Computed values

Lu1 O4 Sm1 (space group #8), temperature: 300 | r2SCAN meta-GGA | phonon thermal conductivity along the c axis at room temperature from r2SCAN Boltzmann transport calculations: 11.84 W/(m K) | increase in κL from natural abundance to isotopically pure at room temperature in r2SCAN: 1.2 %
Pd3P4S2 (space group Pbca), temperature: 300 | r²SCAN+rVV10 | phonon thermal conductivity along the c axis at room temperature from r2SCAN Boltzmann transport calculations: 30.36 W/(m K)
ZnAl2SiN4 (space group I-42m), temperature: 300, grain: 20 | r2SCAN meta-GGA | phonon thermal conductivity along the c axis at room temperature from r2SCAN Boltzmann transport calculations: 72.42 W/(m K)
Al2 O8 P2 S6 W3 (space group #150), temperature: 300 | r²SCAN+rVV10 | phonon thermal conductivity along the c axis at room temperature from r2SCAN Boltzmann transport calculations: 0.86 W/(m K)
Be3 S1 Se2 (space group #36), temperature: 300 | r2SCAN meta-GGA | phonon thermal conductivity along the c axis at room temperature from r2SCAN Boltzmann transport calculations: 46.44 W/(m K)
Ge3 O8 Si1 (space group #65), temperature: 300 | r2SCAN meta-GGA | phonon thermal conductivity along the c axis at room temperature from r2SCAN Boltzmann transport calculations: 47.58 W/(m K)
Be1 Hf1 O3 (space group #167), temperature: 300 | r2SCAN meta-GGA | phonon thermal conductivity along the c axis at room temperature from r2SCAN Boltzmann transport calculations: 19.19 W/(m K) | ratio of lattice thermal conductivity to coefficient of linear thermal expansion at room temperature (r2SCAN): 7.03 MW/m
orthorhombic beryllium silicon nitride (space group #33), temperature: 300 | r2SCAN meta-GGA | phonon thermal conductivity along the c axis at room temperature from r2SCAN Boltzmann transport calculations: 147.90 W/(m K)
O1 Si8 Y1 (space group #166), temperature: 300 | r2SCAN meta-GGA | phonon thermal conductivity along the c axis at room temperature from r2SCAN Boltzmann transport calculations: 14.33 W/(m K)
delafossite copper gallium oxide (space group #166), temperature: 300 | r2SCAN meta-GGA | phonon thermal conductivity along the c axis at room temperature from r2SCAN Boltzmann transport calculations: 41.89 W/(m K) | increase in κL from natural abundance to isotopically pure at room temperature in r2SCAN: 1.8 %
ReRhSi3 (space group Pbcn), temperature: 300 | r2SCAN meta-GGA | phonon thermal conductivity along the c axis at room temperature from r2SCAN Boltzmann transport calculations: 7.01 W/(m K)
O4 Sb1 Sc1 (space group #109), temperature: 300 | r2SCAN meta-GGA | phonon thermal conductivity along the c axis at room temperature from r2SCAN Boltzmann transport calculations: 22.10 W/(m K)
B1 Li1 Se2 (space group #115), temperature: 300, grain: 20 | r²SCAN+rVV10 | phonon thermal conductivity along the c axis at room temperature from r2SCAN Boltzmann transport calculations: 15.35 W/(m K)
Ga2 Mg1 P4 Si1 (space group #121), temperature: 300 | r2SCAN meta-GGA | phonon thermal conductivity along the c axis at room temperature from r2SCAN Boltzmann transport calculations: 27.34 W/(m K)
Mo1 S4 W1 (space group #187), temperature: 300 | r²SCAN+rVV10 | phonon thermal conductivity along the c axis at room temperature from r2SCAN Boltzmann transport calculations: 1.76 W/(m K)
Cd1 Mg1 S2 (space group #156), temperature: 300 | r²SCAN+rVV10 | phonon thermal conductivity along the c axis at room temperature from r2SCAN Boltzmann transport calculations: 2.94 W/(m K)
Mg₂SnO₄ (magnesium orthostannate) (space group #65), temperature: 300 | r2SCAN meta-GGA | phonon thermal conductivity along the c axis at room temperature from r2SCAN Boltzmann transport calculations: 11.05 W/(m K) | increase in κL from natural abundance to isotopically pure at room temperature in r2SCAN: 1.6 %
InSbSi2Te6 (space group R3), temperature: 300 | r²SCAN+rVV10 | phonon thermal conductivity along the c axis at room temperature from r2SCAN Boltzmann transport calculations: 0.73 W/(m K)
O6 Pd2 Ti1 (space group #12), temperature: 300 | r2SCAN meta-GGA | phonon thermal conductivity along the c axis at room temperature from r2SCAN Boltzmann transport calculations: 10.74 W/(m K)
Hf1 O6 Ta3 (space group #148), temperature: 300 | r2SCAN meta-GGA | phonon thermal conductivity along the c axis at room temperature from r2SCAN Boltzmann transport calculations: 14.34 W/(m K)
sulvanite-type copper tantalum telluride, temperature: 300 | r²SCAN+rVV10 | phonon thermal conductivity along the c axis at room temperature from r2SCAN Boltzmann transport calculations: 5.05 W/(m K)
Li6C3Cl2 (space group P21/c), temperature: 300 | r2SCAN meta-GGA | phonon thermal conductivity along the c axis at room temperature from r2SCAN Boltzmann transport calculations: 2.07 W/(m K)
Al1 Ge2 K3 Li2 S8 (space group #1), temperature: 300 | r2SCAN meta-GGA | phonon thermal conductivity along the c axis at room temperature from r2SCAN Boltzmann transport calculations: 0.75 W/(m K)
CsKSb (space group Pnma), temperature: 300 | r²SCAN+rVV10 | phonon thermal conductivity along the c axis at room temperature from r2SCAN Boltzmann transport calculations: 0.43 W/(m K)